Calculated properties

* BrCsH₂Sn [Cm, No. 8]: SOGGA formation energy from the elements -0.50 eV/atom
* strontium carbonate [Imm2, No. 44]: WC formation energy from the elements -2.30 eV/atom [observed: SrCO3 (Pnma): formation enthalpy -1220.1 kJ/mol (298 K)]
* InSn₂Ti₆ [P-62m, No. 189]: AM05 formation energy from the elements -0.21 eV/atom
* Ag₂Bi₂K₃Rb [Pm, No. 6]: DFT (LDA) formation energy from the elements -0.33 eV/atom